Computed values

## Fe<sub>3</sub>N<sub>2</sub> (I4/mmm)
DFT-HSE06 results
remark: not the ground state
DOS near E<sub>F</sub> (about ±0.4 eV): 0.326 states/eV per atom
maximum site-projected spin moment: 3.767 μB